{"formula": "indium gallium oxide (amorphous, 3 In per 1 Ga)", "case": "108 O atoms, quenched structure 5, no defects", "xc": "r2SCAN", "remark": "not checked against measurements; a learned potential made the glass", "initial-state contribution to the oxygen 1s binding-energy shift, averaged over the 19 sites bonded to 2 indium and 1 gallium atoms and referenced to the average of all oxygen sites [eV]": -0.20, "initial-state contribution to the oxygen 1s binding-energy shift, averaged over the 5 sites bonded to 2 indium and 2 gallium atoms and referenced to the average of all oxygen sites [eV]": 0.25, "average initial-state chemical shift in O 1s binding energy for the 13 sites that are 3-fold coordinated by indium, referenced to the mean over all oxygen sites [eV]": -0.43, "initial-state contribution to the oxygen 1s binding-energy shift, averaged over the 33 sites bonded to 3 indium and 1 gallium atoms and referenced to the average of all oxygen sites [eV]": 0.16, "average initial-state chemical shift in O 1s binding energy for the 27 sites that are 4-fold coordinated by indium, referenced to the mean over all oxygen sites [eV]": 0.08, "initial-state contribution to the oxygen 1s binding-energy shift, averaged over the 9 sites bonded to 1 indium and 2 gallium atoms and referenced to the average of all oxygen sites [eV]": 0.07}
{"formula": "gallium zinc oxide (amorphous, 1 Ga per 2 Zn)", "case": "11 non-hydroxyl O atoms (those within 4 Å of the defect) at interstitial H (charge +1; as a hydroxyl; nearest metals Ga at 2.4 Å, Zn at 2.5 Å, Zn at 2.6 Å, Zn at 2.8 Å and Ga at 2.9 Å)", "xc": "r2SCAN", "remark": "not checked against measurements; a learned potential made the glass; includes a lasting rearrangement of the glass; without the cell's charged background, about 0.2 eV higher per unit of positive charge", "site-averaged initial-state O 1s CLBE shift relative to the same sites without the defect [eV]": 0.07}
{"formula": "amorphous In-Ga-Zn-O (In:Ga:Zn = 1:4:1)", "case": "22 non-hydroxyl O atoms (those within 4 Å of the defect) at an O vacancy holding two H (charge +2; as one H on metal and a hydroxyl; the missing O was bonded to 2 Ga and 1 Zn; nearest metals Ga at 1.8 Å, Ga at 1.9 Å, Zn at 2.6 Å, Ga at 2.9 Å and Ga at 3.7 Å)", "xc": "r2SCAN", "remark": "not checked against measurements; a learned potential made the glass; without the cell's charged background, about 0.2 eV higher per unit of positive charge", "site-averaged initial-state O 1s CLBE shift relative to the same sites without the defect [eV]": 0.26}
{"formula": "amorphous In-Ga-Zn-O (In:Ga:Zn = 1:2:1)", "case": "21 non-hydroxyl O atoms (those within 4 Å of the defect) at an O vacancy holding two H (charge +2; as one H on metal and a hydroxyl; the missing O was bonded to 1 In, 1 Ga and 1 Zn; nearest metals Zn at 1.9 Å, Ga at 2.1 Å, In at 2.9 Å, Ga at 3.3 Å and Ga at 3.3 Å)", "xc": "r2SCAN", "remark": "not checked against measurements; a learned potential made the glass; without the cell's charged background, about 0.2 eV higher per unit of positive charge", "site-averaged initial-state O 1s CLBE shift relative to the same sites without the defect [eV]": 0.19}
{"formula": "amorphous In-Ga-Zn oxide (In:Ga:Zn = 3:1:1)", "case": "11 non-hydroxyl O atoms (those within 4 Å of the defect) at interstitial H (charge +1; as a hydroxyl; nearest metals Zn at 2.4 Å, In at 2.6 Å, In at 2.7 Å, In at 2.8 Å and In at 3.4 Å)", "xc": "r2SCAN", "remark": "not checked against measurements; a learned potential made the glass; without the cell's charged background, about 0.2 eV higher per unit of positive charge", "site-averaged initial-state O 1s CLBE shift relative to the same sites without the defect [eV]": 0.10}
{"formula": "amorphous In-Ga-Zn-O (In:Ga:Zn = 1:1:2)", "case": "19 O atoms (those within 4 Å of the defect) at an O vacancy with one H 3.1 Å away (charge -1; as H on metal; the missing O was bonded to 2 Ga and 1 Zn; the metals nearest to the vacant site are In at 1.8 Å, Zn at 2.1 Å, Ga at 2.7 Å, In at 3.0 Å and Ga at 3.1 Å)", "xc": "r2SCAN", "remark": "not checked against measurements; a learned potential made the glass; it may ionize in a larger cell; metals trap two of the electrons, and in HSE06 such forms are almost never as stable as charge +1; without the cell's charged background, about 0.2 eV higher per unit of positive charge", "site-averaged initial-state O 1s CLBE shift relative to the same sites without the defect [eV]": -0.09}
{"formula": "gallium zinc oxide (amorphous, 1 Ga per 5 Zn)", "case": "12 non-hydroxyl O atoms (those within 4 Å of the defect) at interstitial H (charge +1; as a hydroxyl; nearest metals Zn at 2.4 Å, Zn at 2.4 Å, Zn at 2.5 Å, Zn at 2.6 Å and Zn at 2.8 Å)", "xc": "r2SCAN", "remark": "not checked against measurements; a learned potential made the glass; includes a lasting rearrangement of the glass; without the cell's charged background, about 0.2 eV higher per unit of positive charge", "site-averaged initial-state O 1s CLBE shift relative to the same sites without the defect [eV]": -0.10}
{"formula": "amorphous In-Ga-Zn-O (In:Ga:Zn = 2:1:2)", "case": "15 O atoms (those within 4 Å of the defect) at an O vacancy holding two H (charge 0; as two H on metals; the missing O was bonded to 1 In, 1 Ga and 1 Zn; nearest metals Ga at 1.7 Å, Zn at 2.1 Å, In at 2.2 Å, Zn at 3.4 Å and Ga at 3.5 Å)", "xc": "r2SCAN", "remark": "not checked against measurements; a learned potential made the glass", "site-averaged initial-state O 1s CLBE shift relative to the same sites without the defect [eV]": -0.03}
{"formula": "indium zinc oxide (amorphous, 1 In per 2 Zn)", "case": "11 non-hydroxyl O atoms (those within 4 Å of the defect) at interstitial H (charge +1; as a hydroxyl; nearest metals Zn at 2.3 Å, In at 2.5 Å, In at 2.6 Å, In at 2.8 Å and In at 2.9 Å)", "xc": "r2SCAN", "remark": "not checked against measurements; a learned potential made the glass; without the cell's charged background, about 0.2 eV higher per unit of positive charge", "site-averaged initial-state O 1s CLBE shift relative to the same sites without the defect [eV]": 0.06}
{"formula": "amorphous Ga-Zn oxide (Ga:Zn = 5:1)", "case": "12 non-hydroxyl O atoms (those within 4 Å of the defect) at interstitial H (charge -1; as a hydroxyl; nearest metals Ga at 2.4 Å, Ga at 2.5 Å, Ga at 2.5 Å, Ga at 2.6 Å and Zn at 2.6 Å)", "xc": "r2SCAN", "remark": "not checked against measurements; a learned potential made the glass; metals trap two of the electrons; includes a lasting rearrangement of the glass; without the cell's charged background, about 0.2 eV higher per unit of positive charge", "site-averaged initial-state O 1s CLBE shift relative to the same sites without the defect [eV]": 0.06}
{"formula": "amorphous In-Ga-Zn oxide (In:Ga:Zn = 3:2:1)", "case": "9 non-hydroxyl O atoms (those within 4 Å of the defect) at interstitial H (charge +1; as a hydroxyl; nearest metals In at 2.3 Å, In at 2.5 Å, In at 2.6 Å, Zn at 2.7 Å and In at 2.8 Å)", "xc": "r2SCAN", "remark": "not checked against measurements; a learned potential made the glass; without the cell's charged background, about 0.2 eV higher per unit of positive charge", "site-averaged initial-state O 1s CLBE shift relative to the same sites without the defect [eV]": 0.15}
{"formula": "indium zinc oxide (amorphous, 1 In per 3 Zn)", "case": "12 O atoms (those within 4 Å of the defect) at interstitial H (charge -1; as H on metal; nearest metals Zn at 1.6 Å, Zn at 1.7 Å, Zn at 2.8 Å, Zn at 3.1 Å and Zn at 3.2 Å)", "xc": "r2SCAN", "remark": "not checked against measurements; a learned potential made the glass; usually not the lowest form at this charge; includes a lasting rearrangement of the glass; without the cell's charged background, about 0.2 eV higher per unit of positive charge", "site-averaged initial-state O 1s CLBE shift relative to the same sites without the defect [eV]": -0.06}
{"formula": "indium gallium oxide (amorphous, 1 In per 1 Ga)", "case": "11 non-hydroxyl O atoms (those within 4 Å of the defect) at interstitial H (charge -1; as a hydroxyl; nearest metals Ga at 2.3 Å, Ga at 2.5 Å, In at 2.6 Å, Ga at 2.6 Å and In at 2.9 Å)", "xc": "r2SCAN", "remark": "not checked against measurements; a learned potential made the glass; metals trap two of the electrons, and in HSE06 such forms are almost never as stable as charge +1; includes a lasting rearrangement of the glass; without the cell's charged background, about 0.2 eV higher per unit of positive charge", "site-averaged initial-state O 1s CLBE shift relative to the same sites without the defect [eV]": -0.13}
{"formula": "amorphous In-Ga-Zn oxide (In:Ga:Zn = 4:1:1)", "case": "11 O atoms (those within 4 Å of the defect) at an O vacancy (charge 0; the missing O was bonded to 2 In and 1 Ga; nearest metals Ga at 1.6 Å, In at 1.8 Å, In at 2.5 Å, In at 3.3 Å and In at 3.5 Å)", "xc": "r2SCAN", "remark": "not checked against measurements; a learned potential made the glass", "site-averaged initial-state O 1s CLBE shift relative to the same sites without the defect [eV]": 0.04}
{"formula": "amorphous In-Ga-Zn-O (In:Ga:Zn = 1:1:4)", "case": "9 non-hydroxyl O atoms (those within 4 Å of the defect) at interstitial H (charge +1; as a hydroxyl; nearest metals Zn at 2.4 Å, Ga at 2.4 Å, Zn at 2.6 Å, In at 2.7 Å and Ga at 2.8 Å)", "xc": "r2SCAN", "remark": "not checked against measurements; a learned potential made the glass; includes a lasting rearrangement of the glass; without the cell's charged background, about 0.2 eV higher per unit of positive charge", "site-averaged initial-state O 1s CLBE shift relative to the same sites without the defect [eV]": 0.11}
{"formula": "am-Ga₂O₃", "case": "13 non-hydroxyl O atoms (those within 4 Å of the defect) at interstitial H (charge -1; as a hydroxyl; nearest metals Ga at 2.5 Å, Ga at 2.5 Å, Ga at 2.7 Å, Ga at 3.2 Å and Ga at 3.2 Å)", "xc": "r2SCAN", "remark": "not checked against measurements; a learned potential made the glass; metals trap two of the electrons; without the cell's charged background, about 0.2 eV higher per unit of positive charge", "site-averaged initial-state O 1s CLBE shift relative to the same sites without the defect [eV]": -0.11}